DFT results

With r2SCAN, we obtain for Ru2Ho3Ge3 (space group Cmcm, #63) a color coordinate L* of 72, a CIE 1976 a* coordinate of 1, a b* of 1 and a C* (CIELAB color) of 1.
Calculations on Cu2Ti2GeSiAs2 (space group P-4m2, #115) with r2SCAN yield a color coordinate L* of 75, a CIE 1976 a* coordinate of 0.00, a b* of -1 and a C* (CIELAB color) of 1.
Calculations on IrLa4NSe2 (space group P2/m, #10) with r2SCAN+rVV10 yield a color coordinate L* of 61, a CIE 1976 a* coordinate of -1, a b* of -10 and a C* (CIELAB color) of 10.
Calculations on Ti5Ta2Nb (space group Fmm2) with r2SCAN yield a color coordinate L* of 78, a CIE 1976 a* coordinate of 1, a b* of -1 and a C* (CIELAB color) of 1.
With r2SCAN+rVV10, we obtain for La8GeSe4S3 (space group R-3m, #166) a color coordinate L* of 55, a CIE 1976 a* coordinate of 0.00, a b* of 3 and a C* (CIELAB color) of 3.
Calculations on Sc4Rh2CuIn (space group R-3m) with r2SCAN yield a color coordinate L* of 63, a CIE 1976 a* coordinate of 4, a b* of -5 and a C* (CIELAB color) of 7.
With r2SCAN, we obtain for SrY2Pt9 (space group R-3m) a color coordinate L* of 82, a CIE 1976 a* coordinate of 0.00, a b* of 5 and a C* (CIELAB color) of 5.
Calculations on TlCdPr (space group P63/mmc, #194) with r2SCAN yield a color coordinate L* of 76, a CIE 1976 a* coordinate of 0.00, a b* of 0.00 and a C* (CIELAB color) of 0.00.
Calculations on NbWMo2 (space group Fm-3m) with r2SCAN yield a color coordinate L* of 79, a CIE 1976 a* coordinate of 3, a b* of -3 and a C* (CIELAB color) of 4.
With r2SCAN, we obtain for Ga2ZnMo (space group I4/mmm, #139) a color coordinate L* of 76, a CIE 1976 a* coordinate of -2, a b* of -1 and a C* (CIELAB color) of 2.
Calculations on Mo3Cu2YbO12 (space group P21/m, #11) with r2SCAN+U yield a color coordinate L* of 47, a CIE 1976 a* coordinate of 4, a b* of -3 and a C* (CIELAB color) of 5.
Calculations on Al2La3Si2 (space group C2/m, #12) with r2SCAN yield a color coordinate L* of 76, a CIE 1976 a* coordinate of -2, a b* of 2 and a C* (CIELAB color) of 3.
With r2SCAN, we obtain for NbCuS3 (space group Cmcm, #63) a color coordinate L* of 72, a CIE 1976 a* coordinate of -1, a b* of -1 and a C* (CIELAB color) of 1.
With r2SCAN+rVV10, we obtain for Y3LaTe4 (space group Cmmm, #65) a color coordinate L* of 58, a CIE 1976 a* coordinate of 17, a b* of 34 and a C* (CIELAB color) of 38.
Calculations on Mg3IrAg (space group Cmcm) with r2SCAN yield a color coordinate L* of 80, a CIE 1976 a* coordinate of 4, a b* of 7 and a C* (CIELAB color) of 8.
Calculations on Zn2Mg2Sc3 (space group C2/m, #12) with r2SCAN yield a color coordinate L* of 78, a CIE 1976 a* coordinate of 0.00, a b* of 3 and a C* (CIELAB color) of 3.